1. monoclinic Ge2HfN4 (P21/m): PBE atomic volume 14.1 A^3/atom
2. GaAl3PSbAs2 (Amm2): PBE atomic volume 24.4 A^3/atom
3. rhombohedral Ga4Al3As7 (R3m), R3m ordering, 43% unlike pairs: PET-MAD-S 1.6+D3(BJ) (machine-learned potential) atomic volume 22.5 A^3/atom
4. Mg4SSeTe2 (Pm): PBEsol atomic volume 28.4 A^3/atom